First-principles data

compound & space group & system & method & remark & cell spin magnetic moment [μ_B] & largest local magnetic moment (spin contribution) [μ_B] \\
\hline
Na3POS3 & Cmc21 & nitrogen replacing oxygen (NO), 1 in 4 & r2SCAN+rVV10 & - & 1 & 0.491 \\
SrMoO4 & P21/c & Ta substituting for Mo, 1 in 4 & r2SCAN+rVV10 & - & 1 & 0.700 \\
KCdSbCl6 & P312 & neutral potassium self-interstitial (K_i), 27-atom cell & optB88-vdW+SOC & doubtful & 0.001 & 0.000 \\
PbCl2-type EuCl2 & - & neutral missing chlorine atom (VCl) (12-fold site), 24-atom cell & TASK & - & 57 & 6.683 \\
Cs2TeCl4I2 & I4/mmm & neutral I-on-Te antisite, 36-atom cell & mBEEF & - & 1.001 & 0.251 \\
ScBiO4 & Cmmm & cadmium replacing scandium (CdSc), 1 in 4 & r2SCAN+rVV10 & - & 1 & 0.133 \\
La4Ti3O12 & R-3 & gold replacing titanium (AuTi) (site 1 of 2), 1 in 6 & r2SCAN+D3(BJ)-ATM & - & 1 & 0.357 \\
Ti3Pt2Zn & Pmma & zirconium replacing titanium (ZrTi) (next to 4 Pt, 4 Ti and 4 Zn), 1 in 12 & HSE06 & doubtful & 8.463 & 0.872 \\